ClF3 adsorbed on amorphous SiO2 with 4.1 Si-CH3 per nm², coverage 0.69 per nm², intact; RPBE-D3//r2SCAN+rVV10 (remark: not checked against measurements; one small patch, and a learned potential made the glass; at best metastable, as a reacted form is lower in r2SCAN+rVV10); ΔE_ads (negative means binding) -0.41 eV